DFT results

AM05 gives InNi8CuSn2 in P3m1, no. 156 a density of states within about 0.4 eV of the Fermi level of 0.880 states/eV per atom.
B1WC gives AgHg2AlSe2S2 in P1, no. 1 a calculated band gap of 1.2 eV.
rev-vdW-DF2 predicts that GaAlSe2 in P-6m2 (-3% biaxial strain in the (0001) plane) has an onset of strong absorption (10 per μm) of 2.755 eV, a reflectance at 589 nm of 29.00 %, a refractive index at 589 nm of 3.333, an extinction coefficient at 589 nm of 0.066, a refractive index at 193 nm of 1.921 and an extinction coefficient at 193 nm of 2.590.
PET-MAD-S 1.6+D3(BJ) (machine-learned potential) gives ScB4As5 in I-4, no. 82 a volume of 16 Å³/atom.
MS0 predicts that In7P4As3 in R3m (R3m order with 14% unlike pairs) has an energy of formation of -0.2 eV/atom.
rev-vdW-DF2 gives AlS2 in P-1, no. 2 a volume of 22 Å³/atom.
PBEsol+D3(BJ) gives CsAuBr2 in P4/nmm an energy of formation of -1.2 eV/atom.
r²SCAN predicts that PdPbS in Pca21, no. 29 (with the lattice vectors of PdSnS) has an elastic Debye temperature of 256.4 K.
DD-RSH-CAM predicts that C5H8F4N2O in C2/c, no. 15 (at a pressure of 1.5 GPa) has a calculated smallest direct gap of 9.872 eV.
MS-B86bl gives Mn3FeCoGe3 in P6322, no. 182 (remark: doubtful: it includes the strain energy of another functional's geometry) an energy of formation of -0.2 eV/atom.
r²SCAN gives MnAu6Li in C2/m, no. 12 (with the lattice vectors of MnAu6Zn) a calculated band gap of 0.0 eV.
r²SCAN gives ordered Pd2In0.5Ga2.5 in Cm, no. 8 (+2.25% [010]/[100] shear strain) a density of states within about 0.2 eV of the Fermi level of 0.262 states/eV per atom, an energy relative to the unstrained cell of 1.121 meV/atom and a shear stress of 0.952 GPa.
PBEsol gives Na3VTe4 in R3m, no. 160 a volume of 29 Å³/atom.
LDA gives LaYO3 in P-6m2 (-0.8% biaxial strain in the (0001) plane) a volume of 20 Å³/atom.
LDA predicts that Al3In2N5 in Immm (remark: doubtful: it includes the strain energy of another functional's geometry) has an energy of formation of -1.0 eV/atom.
evGW0@r2SCAN predicts that B2Sc3N4P in I-4m2, no. 119 has a calculated smallest direct gap of 1.340 eV.